r2SCAN meta-GGA gives BaCo2Ge2 [I4/mmm] a B0 of 58 GPa. r2SCAN meta-GGA gives Ca2PdH4 [Pnma] a B0 of 58 GPa.